DFT results

[r²SCAN] monoclinic Sc₈Te₃ [C2/m]: states at Fermi level with spin-orbit coupling = 0.69 per eV per atom
[r²SCAN] Ca2HfZrN4 [P2/m]: highest phonon frequency = 641 cm-1, mean phonon frequency = 334 cm-1, Debye temperature of the mean phonon frequency = 642 K, widest phonon gap = 0 cm-1, zero point energy = 62.2 meV/atom, isochoric specific heat at 298 K = 0.389 J/(g K)
[r2SCAN+SOC] r-BS, holes: highest power factor over relaxation time (300 K) = 5.8 ×10¹⁰ W/(m K² s), highest power factor over relaxation time (600 K) = 15 ×10¹⁰ W/(m K² s), highest power factor over relaxation time (900 K) = 26 ×10¹⁰ W/(m K² s)
[r²SCAN] rhombohedral CdGa₄As₄Se [R3m], at 300 K: cubic forces at classical thermal displacements percent of harmonic = 17, four phonon percent of heat carrying phonons scattering = 13, tunnelling percent of conductivity = 1
[r²SCAN] LaY3O6 [C2]: rms displacement along one axis at 298 K (La) = 0.067 Å, rms displacement along one axis at 298 K (Y) = 0.066 Å, rms displacement along one axis at 298 K (O) = 0.079 Å
[r2SCAN+SOC] TiRhAs [Pnma] (remark: The undoped crystal's own electrons and holes change the coefficient by 10 μV/K or more up to 10²¹ per cm³ at 300 K, up to 10²¹ at 600 K and up to 10²¹ at 900 K, and the second set's often at heavier doping and lower temperature too. Those values hang on the overlap, and on giving electrons and holes the same relaxation time. r2SCAN can close a real gap. HSE06 gives these bands no gap): undoped conductivity over relaxation time (300 K) = 20 ×10¹⁸ per Ω m s, undoped conductivity over relaxation time (600 K) = 28 ×10¹⁸ per Ω m s, undoped conductivity over relaxation time (900 K) = 34 ×10¹⁸ per Ω m s
[r²SCAN] tetragonal CuFeSe₂ [P4̄2m], at 300 K: lattice thermal conductivity within one 100 nm grain (a) = 1.9 W/(m K), lattice thermal conductivity within one 100 nm grain (b) = 1.9 W/(m K), lattice thermal conductivity within one 100 nm grain (c) = 1.3 W/(m K)
[r2SCAN+rVV10] orthorhombic Sr₂MnHfSe₅ [Cmc2₁], at 300 K: frequency below which heat is carried (50%) = 32 cm-1, frequency below which heat is carried (90%) = 105 cm-1
[HSE06+SOC] perovskite LiNiH₃, electrons: Seebeck coefficient at 600 K (doping 1e+18 per cm³) = -3 μV/K, Seebeck coefficient at 600 K (doping 1e+19 per cm³) = -3 μV/K, Seebeck coefficient at 600 K (doping 1e+20 per cm³) = -3 μV/K, Seebeck coefficient at 600 K (doping 1e+21 per cm³) = -2 μV/K
[r²SCAN] rhombohedral Li₄TaNb₃O₁₂ [R3] (remark: signs depend on the cell's orientation): ions' part of the Pockels coefficient (r33) = 22.9 pm/V, ions' part of the Pockels coefficient (r51) = 15.1 pm/V, ions' part of the Pockels coefficient (r13) = 8.13 pm/V, ions' part of the Pockels coefficient (r22) = -4.71 pm/V, ions' part of the Pockels coefficient (r11) = 0.21 pm/V, ions' part of the Pockels coefficient (r41) = 0.00 pm/V
[r²SCAN] Zn2InSbO6 [R3], at 300 K: frequency below which heat is carried (50%) = 60 cm-1, frequency below which heat is carried (90%) = 173 cm-1
[r2SCAN+rVV10] monoclinic Y₄SnTe₄ [C2/m]: rms displacement at 298 K (Te, a) = 0.096 Å, rms displacement at 298 K (Te, b) = 0.095 Å, rms displacement at 298 K (Te, c) = 0.097 Å